Simulation summary

amorphous InGaZnO4 (a-InGaZnO4), O atom (neighbours Ga at 1.86 Å (which has 3 O), Zn at 1.93 Å (4 O), In at 2.07 Å (6 O); 3.41 Å from the defect) at an O vacancy holding one H (charge 0; as H on metal; the missing O was bonded to 1 In, 1 Ga and 1 Zn; nearest metals Ga at 1.9 Å, Zn at 1.9 Å, In at 2.5 Å, Ga at 2.6 Å and In at 2.9 Å) / HSE06 on r2SCAN geometries (remark: a learned potential made the glass; it may ionize in a larger cell; this form is never the stable one in HSE06) / s-channel spin population in the atom's projector augmented-wave sphere 0.004 electrons / np↑ − np↓ within the atomic PAW sphere 0.063 electrons
reaction Mo((CH3)3CN)2Cl2* + Al* → Mo((CH3)3CN)2Cl* + AlCl* on Mo(110) precovered with 14.3 Al per nm², 1.75 nm² of surface per periodic cell / RPBE//rev-vdW-DF2 (remark: the clean surface was searched harder than the layer; the clean surface's cell may differ in width; the clean surface's value is doubtful) / difference in gas-referenced transition-state energy between the covered and clean surfaces (covered − clean) 2.01 eV
2H-AlN, Ca–Y defect pair (Ca_{Al}–Y_{Al}), charge +1, spin 1, about Cs symmetry, nucleus: N with 3 Al at 1.90 to 1.95 Å and 1 Ca at 2.21 Å, with the most spin, mean of 2 alike / hybrid DFT (HSE06) / isotropic part of the nitrogen-14 hyperfine tensor 12.0 MHz / ¹⁴N dipolar HFCC A_dip (A∥ = A_iso + 2A_dip) 17.9 MHz / ¹⁴N quadrupole coupling constant e²qQ/h 5.13 MHz / asymmetry parameter η 0.03 / N↑ − N↓ in the atom's Voronoi cell 0.754 electrons / net s-electron spin within the atom's projector augmented-wave sphere 0.018 electrons
α-cristobalite SiO2(101) with a single-silanol surface concentration of 4.9 × 10¹⁴ cm⁻², reaction Zn-O-H* + TiCl4 → Zn-O-TiCl3* + HCl (next cycle's ligand exchange; following O-H* + ZnMe2 → O-ZnMe* + CH4 and then O-ZnMe* + H2O → O-Zn(OH)* + CH4; the grafted Zn is bonded to one O and one OH of the surface), calculated in a cell of 1.63 square nanometers / HSE06-D3(BJ)//r2SCAN+rVV10 (remark: other bonds change too) / computed thin-slab band gap including surface states at the transition state 3.32 eV
a 2-atom Ir cluster on bare C54-TiSi2(001), lowest form found, including any reaction with the surface / DFT (PBEsol) (remark: the same calculation in r2SCAN+rVV10 missed its lab check; it reacts with the surface, and a lower structure may well be missing; the thin slab distorts; the surface is metastable, as it has a lower form) / formation energy per atom with respect to bulk metal -1.48 eV
4H-SiC, interstitial Au atom (Au_{i}), 4H polytype, charge -1, on the Si site with 4 C at 1.88 to 1.89 Å, atom: Si with 3 C at 1.86 to 1.98 Å, 1 Au at 2.27 Å and 5 Si at 2.34 to 2.48 Å, part of the defect / r2SCAN ΔSCF (remark: such values missed their lab check; the frozen core may make Si's shifts 10 to 20% too large) / ΔEB(Si 2p) relative to the perfect-crystal Si site average -0.85 eV / initial-state contribution to the Si 2p core-level shift relative to the average over Si sites in the perfect crystal -0.48 eV / final-state relaxation contribution to the Si 2p BE shift from the perfect-lattice Si site average -0.37 eV
clean (010) surface of β-Ga2O3, surface Ga atom (bonded to 5 O; 1.7 Å below the adsorbate-free surface's top heavy atom) beside reacted GaMe3 (split into C2H6Ga (on O) and CH3 (on Ga)), areal coverage of 0.73 per square nanometer / HSE06 ΔSCF on r2SCAN+rVV10 geometries (remark: its lab check passed, but had no case like this; the surface is metastable, as it has a lower form; other products may be lower) / Ga 2p3/2 binding energy shift relative to the substrate peak 0.37 eV
cyclo[CH(O)CHCHCHCHCH](ad) → C6H6(ad) + O(ad) on iridium (100) / harmonic transition-state theory on optB88-vdW//rev-vdW-DF2 (remark: the same calculation in rev-vdW-DF2 missed its lab check on barriers) / 200 °C forward rate constant, log10(k/s⁻¹) 10.7 / 300 °C forward rate constant, log10(k/s⁻¹) 11.2 / 400 °C forward rate constant, log10(k/s⁻¹) 11.5 / log10 of the reverse rate constant in s⁻¹ at 300 °C, per site at unit coverages 0.3
cubic GaP, Cd–O defect pair (Cd_{Ga}–O_{P}), charge -1, spin 1/2, about C3v symmetry, nucleus: O with 3 Ga at 2.05 Å and 1 Cd at 2.43 Å, part of the defect, 2.05 Å from the atom with the most spin / hybrid DFT (HSE06) (remark: this charge is never the stable one; probably depends on the cell's size) / ¹⁷O isotropic hyperfine coupling constant -414 MHz / anisotropic part b of the ¹⁷O hyperfine interaction (A∥ = a_iso + 2b) -1.63 MHz / ¹⁷O CQ 3.97 MHz / asymmetry parameter η 0.00 / N↑ − N↓ in the atom's Voronoi cell 0.085 electrons / net s-electron spin within the atom's projector augmented-wave sphere 0.042 electrons
Cl/Si(100)-(2×1) with Cl-Si-Si-Cl dimers, etch step (*O)2(*SiCl)SiCl + Cl2(g) → (*O)2SiCl2 + *SiCl2 (Cl2 breaking the Si-Si dimer bond; O inserted in two of its back bonds), computational cell spanning 1.18 nm² in the surface plane / r2SCAN+rVV10 / zero-point energy correction to the barrier relative to the adsorbed reactant 0.00 eV / ΔE_ZPE of the transition state vs. separated reactants 0.00 eV / zero-point energy correction to the adsorption energy prior to reaction 0.01 eV / zero-point energy correction to the reaction energy relative to the separated reactants 0.06 eV
reactant complex of the gas-phase oxygen transfer Ru(cymene) + N2O → RuO(cymene) + N2, triplet; cymene: p-cymene / PW6B95-D3(BJ)//ωB97X-D3(BJ) (ωB97X-V for some structures) (remark: not checked against measurements) / enthalpy relative to the separated reactants at 298 K -78.6 kJ mol⁻¹
Hf2Si [I4/mcm], Si self-interstitial (Si_{i}) / DFT (r2SCAN) (remark: not checked against measurements; a lower path may exist) / migration volume in the basal plane 0.6 Å³ / ν* (Vineyard), ⊥ c 9.4 THz
bare GaAs(110), etch step (*As)2(*AsCl)GaCl → the surface without it + GaCl(g) (GaCl leaving; once the site has reacted with 1 Cl2), 1.35 nm² cell / r2SCAN+rVV10 (remark: not checked against measurements) / energy change on reaction to the separated products 2.73 eV / energy required to desorb the volatile reaction product 1.16 eV
monoclinic ZrO2, Cl–Ga defect pair (Cl_{O}–Ga_{Zr}), charge -1, spin 1/2, on the O site with 3 Zr at a mean 2.09 Å, about C1 symmetry, nucleus: O with 4 Zr at 2.12 to 2.30 Å, 2.12 Å from the atom with the most spin / PBEsol on HSE06 geometries (remark: this charge is never the stable one) / ¹⁷O isotropic hyperfine coupling constant 2.05 MHz / anisotropic part b of the ¹⁷O hyperfine interaction (A∥ = a_iso + 2b) -5.54 MHz / N↑ − N↓ in the atom's Voronoi cell 0.065 electrons
TiCl2F2 + HF → TiClF3 + HCl (gas-phase protonolysis) / transition-state theory with Eckart tunneling on CCSD(T)//ωB97X-D3(BJ) (remark: the same calculation in ωB97M-V missed its lab check on rates; its basis overbinds saddles with such heavy atoms, so the barrier is probably too low) / common logarithm of the high-pressure limiting rate coefficient in cm³ molecule⁻¹ s⁻¹ at 100 °C -17.6 / common logarithm of the high-pressure limiting rate coefficient in cm³ molecule⁻¹ s⁻¹ at 200 °C -16.6 / common logarithm of the high-pressure limiting rate coefficient in cm³ molecule⁻¹ s⁻¹ at 300 °C -16.0 / common logarithm of the high-pressure limiting rate coefficient in cm³ molecule⁻¹ s⁻¹ at 400 °C -15.5
P21/c Hf0.25Zr0.75O2 with 6.25% of the cations replaced by Ba, charge-balanced by O vacancies at 3.12% site concentration, zero stress, one Zr23Hf7Ba2O62 special quasirandom structure (SQS) / r2SCAN+rVV10 / average bond distance of Ba to its bonded neighbors 2.572 Å / average bond distance of Hf to its bonded neighbors 2.129 Å